First-principles data

HfZrTiN3 (P-3m1), P-3m1 order with 0% unlike pairs
functional: PBE
remark: doubtful: it includes the strain energy of another functional's geometry
E − E(P3m1 ordering): 3.947 meV/atom